According to r²SCAN, rhodium monophosphide (RhP) (Cmcm) has an electrical resistivity at 300 K of 30.1 μΩ-cm.